Computed values

At the r2SCAN+rVV10 level, GaLa5Se8 (space group I-4) shows a m_e* of 0.82 m₀.
According to r2SCAN+rVV10, BeMg2Cl6 (space group C2/c) has a m_e* of 0.46 m₀.
At the r2SCAN+U level, InGaUBr6 (space group P-31c) shows a m_e* of 23.00 m₀.
According to r2SCAN+rVV10, SnLiNa2Br6 (space group R3) has a m_e* of 5.90 m₀.
At the r2SCAN level, Bi3Ni3VMg2 (space group Cc) shows a m_e* of 3.20 m₀.
At the r2SCAN+rVV10 level, SrLaAuTe2Se (space group Cmcm) shows a m_e* of 0.43 m₀.
At the r2SCAN level, SrPdO3 (space group Pnma) shows a m_e* of 1.90 m₀.
At the r2SCAN+rVV10 level, Na3PaSe4 (space group Cmmm) shows a m_e* of 9.40 m₀.
According to r2SCAN+rVV10, Fr2PdP2 (space group Cmcm) has a m_e* of 0.69 m₀.
According to r2SCAN+U+rVV10, CdCl2-type CoCl2 (space group R-3m) has a m_e* of 16.00 m₀.
According to r2SCAN, V4Pb7O8F18 (space group P21/c) has a m_e* of 15.00 m₀.
At the r2SCAN level, Cd3SrO4 (space group Cmmm) shows a m_e* of 0.19 m₀.
At the r2SCAN+rVV10 level, ThPdTe2 (space group P3m1) shows a m_e* of 0.77 m₀.
At the r2SCAN level, AlTlCs2F6 (space group Fm-3m) shows a m_e* of 2.40 m₀.
At the r2SCAN level, SnMgSi2O6 (space group C2/c) shows a m_e* of 1.20 m₀.
At the r2SCAN+rVV10 level, C12H26S2 (space group P-1) shows a m_e* of 2.20 m₀.
At the r2SCAN level, CaPd(CO3)2 (space group R-3) shows a m_e* of 18.00 m₀.
At the r2SCAN+rVV10 level, C16H12BrN (space group C2) shows a m_e* of 4.10 m₀.
At the r2SCAN level, K2IF7 (space group C2/c) shows a m_e* of 6.30 m₀.
At the r2SCAN+U+rVV10 level, MnCsSbCl6 (space group P312) shows a m_e* of 1.90 m₀.
According to r2SCAN, La3NS3 (space group Pnma) has a m_e* of 0.64 m₀.
According to r2SCAN+U, VAc2CaO6 (space group P21/c) has a m_e* of 3.10 m₀.
According to r2SCAN, cubic Pu2O3 has a m_e* of 4.30 m₀.
At the r2SCAN level, Pu3AlRb2O12 (space group R-3m) shows a m_e* of 5.90 m₀.